Calculated properties

We ran r2SCAN meta-GGA on a substitutional Pb impurity at the Mo site in monoclinic Zr6MoAg [C2/m, No. 12] (1 in 4) and found that its energy of substitution is -0.77 eV.
When a substitutional Mo impurity at the Cu site in cubic Cu3N (1 in 24) is calculated with r2SCAN+rVV10, the energy of substitution is 2.16 eV.
We ran PET-OMAD-S (machine-learned potential) on a substitutional Cd impurity at the Mg site in tetragonal Mg2Pt9Sb [P4/mmm, No. 123] (1 in 8) and found that its energy of substitution is 1.56 eV.
We ran PET-OMAD-S (machine-learned potential) on Ta substituting for Nb (site 3 of 4) in Nb4IrPd3Si4 [Pm] (1 in 8) and found that its energy of substitution is 0.20 eV.
When a substitutional Ge impurity at the Ti site in delta′-Ti2N (1 in 20) is calculated with SevenNet-0 (machine-learned potential), the energy of substitution is 2.18 eV.
We ran LAK on Br substituting for Se (next to 1 Mg, 3 Pb and 2 Sn) in MgPb2SnSe4 [P-1] (1 in 16) (remark: doubtful: it includes the strain energy of another functional's geometry) and found that its energy of substitution is 0.13 eV.
We ran r2SCAN meta-GGA on Sb substituting for Sn in Rh7Sn [Fm-3m] (1 in 4) and found that its energy of substitution is 0.13 eV.
We ran r2SCAN+rVV10+SOC on a substitutional Zn impurity at the Ga site (site 6 of 6) in monoclinic Ga6NP2As3 [Pm, No. 6] (1 in 12) and found that its energy of substitution is 0.85 eV.
When a substitutional Sb impurity at the Ti site in orthorhombic ZrTi2N4 [Cmcm, No. 63] (1 in 12) is calculated with MACE-MPA-0 (machine-learned potential), the energy of substitution is 5.14 eV.
We ran SG4 on a substitutional Nb impurity at the Cd site in tetragonal CdIn2O4 [I41/amd, No. 141] (1 in 4) and found that its energy of substitution is -0.67 eV.
When a substitutional Ir impurity at the Al site in trigonal Co2AlSi2 [P-3m1, No. 164] (1 in 6) is calculated with PET-OMAD-S (machine-learned potential), the energy of substitution is 1.87 eV.
We ran vdW-DF-cx on Se substituting for Te (site 5 of 5) in La2Te5 [P21/m] (1 in 20) (remark: doubtful: it includes the strain energy of another functional's geometry) and found that its energy of substitution is 0.00 eV.
When a substitutional Cd impurity at the Nb site in B1 NbC (1 in 16) is calculated with GGA-PBEsol, the energy of substitution is 6.02 eV.
When a substitutional Ge impurity at the Ga site in trigonal Nb6CrGa2 [P31m, No. 157] (1 in 6) is calculated with GGA-PBEsol, the energy of substitution is -0.70 eV.
When a substitutional Ir impurity at the Se site (site 3 of 3) in monoclinic ZrSe3 [P21/m, No. 11] (1 in 24) is calculated with MACE-MPA-0 (machine-learned potential) (remark: doubtful: it includes the strain energy of another functional's geometry), the energy of substitution is 3.19 eV.
When a substitutional O impurity at the N site in trigonal La9In3N2 [P-3m1, No. 164] (1 in 4) is calculated with SevenNet-0 (machine-learned potential), the energy of substitution is -2.46 eV.